First-principles data

NaYW2O8 (space group I-4) by r²SCAN => Y 4d orbital occupancy per atom 1.1, centroid of the occupied Y 4d PDOS (E_VBM = 0) -3.08 eV, W 5d orbital occupancy per atom 3.1, centroid of the occupied W 5d PDOS (E_VBM = 0) -3.82 eV, O 2p orbital occupancy per atom 4.8, centroid of the occupied O 2p PDOS (E_VBM = 0) -2.17 eV
ZrSc5P6 (space group C2/m) by r²SCAN => Sc 3d orbital occupancy per atom 1.8, Zr 4d orbital occupancy per atom 2.9, P 3p orbital occupancy per atom 4.0, DOS-weighted average of E − EF over occupied P 3p states -3.14 eV
Zn2CuRh (space group P4/mmm) by r²SCAN => Rh 4d orbital occupancy per atom 8.8, DOS-weighted average of E − EF over occupied Rh 4d states -2.52 eV, Cu 3d orbital occupancy per atom 9.8, DOS-weighted average of E − EF over occupied Cu 3d states -3.22 eV, Zn 3d orbital occupancy per atom 10, DOS-weighted average of E − EF over occupied Zn 3d states -7.56 eV
Au2Zn2Sn (space group P4/mbm) by r²SCAN => Au 5d orbital occupancy per atom 9.7, DOS-weighted average of E − EF over occupied Au 5d states -5.12 eV, Zn 3d orbital occupancy per atom 10, DOS-weighted average of E − EF over occupied Zn 3d states -7.78 eV, Sn 5s orbital occupancy per atom 1.7, DOS-weighted average of E − EF over occupied Sn 5s states -7.17 eV
ZnIr3Sc4 (space group R-3m) by r²SCAN => Sc 3d orbital occupancy per atom 1.9, DOS-weighted average of E − EF over occupied Sc 3d states -2.56 eV, Ir 5d orbital occupancy per atom 8.1, DOS-weighted average of E − EF over occupied Ir 5d states -2.91 eV, Zn 3d orbital occupancy per atom 9.9, DOS-weighted average of E − EF over occupied Zn 3d states -7.53 eV
ZrScTe3 (space group C2/m) by r2SCAN+rVV10 => Te 5p orbital occupancy per atom 4.5, DOS-weighted average of E − EF over occupied Te 5p states -3.45 eV
Ga3NiLa2 (space group Fmmm) by r²SCAN => Ga 4s orbital occupancy per atom 1.1, DOS-weighted average of E − EF over occupied Ga 4s states -6.31 eV, Ga 4p orbital occupancy per atom 2.2, DOS-weighted average of E − EF over occupied Ga 4p states -2.04 eV
IrMoZr2 (space group P4/mmm) by r²SCAN => Zr 4d orbital occupancy per atom 3.0, DOS-weighted average of E − EF over occupied Zr 4d states -2.30 eV, Mo 4d orbital occupancy per atom 5.4, DOS-weighted average of E − EF over occupied Mo 4d states -1.49 eV, Ir 5d orbital occupancy per atom 7.9, DOS-weighted average of E − EF over occupied Ir 5d states -3.23 eV
Ba3Y(BO3)3 (space group R-3) by r²SCAN => Ba 5p orbital occupancy per atom 5.9, centroid of the occupied Ba 5p PDOS (E_VBM = 0) -10.56 eV, Y 4d orbital occupancy per atom 1.2, centroid of the occupied Y 4d PDOS (E_VBM = 0) -3.19 eV, B 2p orbital occupancy per atom 1.1, centroid of the occupied B 2p PDOS (E_VBM = 0) -3.93 eV
MgInGaO4 (space group R3m) by r²SCAN => Ga 4p orbital occupancy per atom 0.8, centroid of the occupied Ga 4p PDOS (E_VBM = 0) -3.38 eV, O 2p orbital occupancy per atom 5.1, centroid of the occupied O 2p PDOS (E_VBM = 0) -1.79 eV
ScPSe2S2 (space group P-1) by r2SCAN+rVV10 => Sc 3d orbital occupancy per atom 1.6, P 3p orbital occupancy per atom 2.9, Se 4p orbital occupancy per atom 4.5, centroid of the occupied Se 4p PDOS (E_VBM = 0) -2.09 eV, S 3p orbital occupancy per atom 4.5, centroid of the occupied S 3p PDOS (E_VBM = 0) -2.49 eV
Rb2HgPdI6 (space group I4/mmm) by r2SCAN+rVV10 => Rb 4p orbital occupancy per atom 6.0, centroid of the occupied Rb 4p PDOS (E_VBM = 0) -10.67 eV, Hg 5d orbital occupancy per atom 9.9, centroid of the occupied Hg 5d PDOS (E_VBM = 0) -6.73 eV, Pd 4d orbital occupancy per atom 9.1, centroid of the occupied Pd 4d PDOS (E_VBM = 0) -2.24 eV
Zn2CuTi3 (space group P4/mmm) by r²SCAN => Ti 3d orbital occupancy per atom 3.1, DOS-weighted average of E − EF over occupied Ti 3d states -1.45 eV, Cu 3d orbital occupancy per atom 9.6, DOS-weighted average of E − EF over occupied Cu 3d states -3.34 eV, Zn 3d orbital occupancy per atom 9.9, DOS-weighted average of E − EF over occupied Zn 3d states -7.18 eV
Zr2ThF12 (space group C2/m) by r²SCAN => Th 6d orbital occupancy per atom 1.1, centroid of the occupied Th 6d PDOS (E_VBM = 0) -2.93 eV, Th 5f orbital occupancy per atom 0.5, centroid of the occupied Th 5f PDOS (E_VBM = 0) -2.04 eV, Zr 4d orbital occupancy per atom 1.4, centroid of the occupied Zr 4d PDOS (E_VBM = 0) -3.03 eV
6H-BaRuO3 (space group P63/mmc) by r²SCAN => Ba 5p orbital occupancy per atom 5.9, DOS-weighted average of E − EF over occupied Ba 5p states -12.36 eV, Ru 4d orbital occupancy per atom 5.9, DOS-weighted average of E − EF over occupied Ru 4d states -4.01 eV, O 2p orbital occupancy per atom 5.0, DOS-weighted average of E − EF over occupied O 2p states -4.26 eV
Ca5Au12Al2 (space group C2/m) by r²SCAN => Au 5d orbital occupancy per atom 9.8, DOS-weighted average of E − EF over occupied Au 5d states -4.86 eV, Al 3p orbital occupancy per atom 2.5, DOS-weighted average of E − EF over occupied Al 3p states -4.09 eV
AlGa2PdSc4 (space group R-3m) by r²SCAN => Sc 3d orbital occupancy per atom 1.9, DOS-weighted average of E − EF over occupied Sc 3d states -2.10 eV, Pd 4d orbital occupancy per atom 9.2, DOS-weighted average of E − EF over occupied Pd 4d states -3.64 eV, Ga 4s orbital occupancy per atom 1.2, DOS-weighted average of E − EF over occupied Ga 4s states -6.80 eV
USr3NaO6 (space group R-3c) by r2SCAN+U => U 6d orbital occupancy per atom 1.7, centroid of the occupied U 6d PDOS (E_VBM = 0) -3.99 eV, U 5f orbital occupancy per atom 2.7, centroid of the occupied U 5f PDOS (E_VBM = 0) -1.66 eV, O 2p orbital occupancy per atom 5.0, centroid of the occupied O 2p PDOS (E_VBM = 0) -2.86 eV
In3Mo2Ti4C3 (space group C2/c) by r²SCAN => In 5p orbital occupancy per atom 2.3, DOS-weighted average of E − EF over occupied In 5p states -3.36 eV, C 2p orbital occupancy per atom 3.3, DOS-weighted average of E − EF over occupied C 2p states -4.43 eV
Mo3ZrCs2O12 (space group C2/c) by r²SCAN => Cs 5p orbital occupancy per atom 6.0, centroid of the occupied Cs 5p PDOS (E_VBM = 0) -5.42 eV, Zr 4d orbital occupancy per atom 1.7, centroid of the occupied Zr 4d PDOS (E_VBM = 0) -3.00 eV, Mo 4d orbital occupancy per atom 3.4, centroid of the occupied Mo 4d PDOS (E_VBM = 0) -3.34 eV
Ca3Ga5Al6 (space group Pmmn) by r²SCAN => Ga 4s orbital occupancy per atom 1.2, DOS-weighted average of E − EF over occupied Ga 4s states -6.40 eV, Ga 4p orbital occupancy per atom 2.5, DOS-weighted average of E − EF over occupied Ga 4p states -2.90 eV, Al 3p orbital occupancy per atom 2.2, DOS-weighted average of E − EF over occupied Al 3p states -3.70 eV
GaTb3O6 (space group Cmc21) by r²SCAN => Tb 5d orbital occupancy per atom 1.2, centroid of the occupied Tb 5d PDOS (E_VBM = 0) -2.29 eV, Ga 4s orbital occupancy per atom 0.5, centroid of the occupied Ga 4s PDOS (E_VBM = 0) -5.14 eV, Ga 4p orbital occupancy per atom 0.8, centroid of the occupied Ga 4p PDOS (E_VBM = 0) -3.02 eV
breathing pyrochlore Cr4InLiS8 by r²SCAN => In 5s orbital occupancy per atom 0.9, centroid of the occupied In 5s PDOS (E_VBM = 0) -6.87 eV, In 5p orbital occupancy per atom 1.5, Cr 3d orbital occupancy per atom 4.7, centroid of the occupied Cr 3d PDOS (E_VBM = 0) -1.94 eV, S 3p orbital occupancy per atom 4.7
C13H15Fe2O6PS2 (space group P-1) by r2SCAN+rVV10 => Fe 3d orbital occupancy per atom 6.9, centroid of the occupied Fe 3d PDOS (E_VBM = 0) -1.69 eV, H 1s orbital occupancy per atom 0.6, centroid of the occupied H 1s PDOS (E_VBM = 0) -5.23 eV, C 2p orbital occupancy per atom 2.7, centroid of the occupied C 2p PDOS (E_VBM = 0) -5.33 eV